Calculated properties

r²SCAN predicts that Sr2AuN (R-3m) (on the lattice of Ca2AuN) has a calculated bandgap energy of 0.4 eV.